Calculated properties

Task: estimate the HSE06 result for RbCa2Cl5 (space group Immm) (+2.4% shear strain between [010] and [100]).
Answer: mean nearest-neighbour distance 2.862 Å, smallest first-neighbour distance of calcium 2.711 Å and distance from Ca to its farthest first-shell neighbor 2.882 Å

Task: estimate the r2SCAN result for KTaO3 (space group Pm-3m) (+3.6% shear strain between [001] and [110]).
Answer: mean nearest-neighbour distance 2.153 Å, smallest first-neighbour distance of oxygen 1.995 Å and distance from O to its farthest first-shell neighbor 1.995 Å

Task: estimate the r2SCAN result for tetragonal LaSi$_{2}$Al$_{2}$ (space group I4/mmm) (at the lattice parameters of LaGa$_{2}$Al$_{2}$).
Answer: mean nearest-neighbour distance 2.722 Å and average nearest-neighbor distance at the 5-coordinate Si site 2.600 Å

Task: estimate the r2SCAN result for NaGeH (space group P21/m) (on the lattice of NaSnH).
Answer: mean nearest-neighbour distance 1.927 Å and d$_{avg}$ (Ge site to first-shell neighbours) 1.624 Å

Task: estimate the r2SCAN result for rhombohedral Sn$_{2}$Ge$_{2}$SSe$_{3}$ (space group R3m) (uniaxially strained by +1.5% along [11$\bar{2}$0], zero transverse strain).
Answer: mean nearest-neighbour distance 2.702 Å, smallest first-neighbour distance of tin 2.697 Å and distance from Sn to its farthest first-shell neighbor 3.357 Å

Task: estimate the r2SCAN result for rhombohedral Al$_{2}$Se$_{3}$ (space group R$\bar{3}$c) (at the lattice parameters of Cr$_{2}$Se$_{3}$).
Answer: mean nearest-neighbour distance 2.500 Å and average nearest-neighbor distance at the 6-coordinate Al site 2.541 Å

Q: What does r2SCAN give for rhombohedral Zr$_{2}$BiSb (space group R3m) (uniaxially strained by -2.25% along [0001], zero transverse strain)?
A: The mean nearest-neighbour distance is 2.886 Å, the smallest first-neighbour distance of zirconium is 2.836 Å and the distance from Zr to its farthest first-shell neighbor is 3.038 Å.

Task: estimate the r2SCAN result for orthorhombic BaYCuS$_{3}$ (space group Cmcm) (shear strain of +3.38% between the [001] and [010] directions).
Answer: mean nearest-neighbour distance 2.538 Å, smallest first-neighbour distance of copper 2.325 Å and distance from Cu to its farthest first-shell neighbor 2.399 Å